Calculated properties

C$_{24}$H$_{24}$Cu$_2$N$_6$O$_{12}$ in P-1, no. 2 / HSE06 / calculated band gap E$_g$ 3.88 eV